Simulation summary

the study of adsorption in HSE06+D4 (starting from r²SCAN's structures) predicts that the (100) surface plane of rock-salt nickel oxide has an adsorption energy of H by HSE06+D4 of 1.07 eV.